Computed values

TlCdSbBr6 (space group P312, #149), (11-20)-oriented surface, 3.6 Å film
functional: HSE06
ionization energy: 6.85 eV

HgZn2O3 (space group Fdd2, #43), (010)-oriented surface, 15.3 Å film
functional: BEEF-vdW
ionization energy: 5.82 eV

Na2TlPO4 (space group I-42m, #121), (100)-oriented surface, 14.1 Å film
functional: HLE17
ionization energy: 7.05 eV

MgSnGe2O6 (space group R3, #146), 2D form, 2 layers
functional: rVV10
remark: doubtful
ionization energy: 5.50 eV

CaZrP2 (space group R3m, #160), (11-20)-oriented surface, 9.4 Å film
functional: r2SCAN
ionization energy: 3.95 eV

Rb2CdSnTe4 (space group I-42m, #121), (100)-oriented surface, 8.8 Å film
functional: r2SCAN
ionization energy: 5.58 eV

RbO3 (space group P21/c), (010) surface, 11.3 Å film
functional: r2SCAN
ionization energy: 4.23 eV

LiO2Cl (space group P42/ncm), sheet, 1 layer
functional: r2SCAN
ionization energy: 5.35 eV